- triclinic Ba2CaYCo8O14 (P1, triclinic): r2SCAN+U incompressibility 114 GPa
- tetragonal Y2PdIn8 (P4/mmm, tetragonal): r2SCAN meta-GGA second-order elastic constant C11 113 GPa, second-order elastic constant C12 37.1 GPa, second-order elastic constant C13 47.6 GPa, second-order elastic constant C33 110 GPa, second-order elastic constant C44 27.5 GPa, second-order elastic constant C66 27.8 GPa
- Bi2SnSe4 (R-3m): r2SCAN+rVV10 shifted to the HSE06 gap theoretical energy difference ΔE (absorption onset minus band gap) 0.40 eV, threshold energy for direct absorption of 10 per micrometer 1.46 eV, α_direct at λ = 589 nm 43 per μm, photovoltaic efficiency limit of a 0.5 μm film from direct optical transitions 19.4 %
- orthorhombic Gd3YV4O16 (C222, orthorhombic): r2SCAN meta-GGA E_form -3.26 eV per atom
- triclinic Mg3Fe3(PO4)4 (P1, triclinic): r2SCAN+U mean Bader charge on magnesium atoms 1.78 e, mean Bader charge on iron atoms 1.50 e, mean Bader charge on phosphorus atoms 3.89 e, mean Bader charge on oxygen atoms -1.59 e
- Ca2Rh3Sb (R-3m): r2SCAN meta-GGA electric field gradient (EFG) V_zz at calcium nuclei -0.42 ×10²¹ V/m², calcium electric field gradient (EFG) asymmetry parameter 0.00, Ca NQCC (absolute value) 0.414 MHz, max. NQR freq. (Ca) 0.089 MHz, electric field gradient (EFG) V_zz at rhodium nuclei -5.49 ×10²¹ V/m², rhodium electric field gradient (EFG) asymmetry parameter 0.03
- trigonal AgCuGeF6 (P-31c, trigonal): r2SCAN meta-GGA interband imaginary permittivity ε″ at 0.5 eV 0.36, interband imaginary permittivity ε″ at 0.75 eV 0.49, interband imaginary permittivity ε″ at 1 eV 0.45, interband imaginary permittivity ε″ at 1.25 eV 0.38, interband imaginary permittivity ε″ at 1.5 eV 0.32, interband imaginary permittivity ε″ at 2 eV 0.25
- monoclinic BaCaFe4O7 (Cc, monoclinic): r2SCAN+U second-order elastic constant C46 -5.5 GPa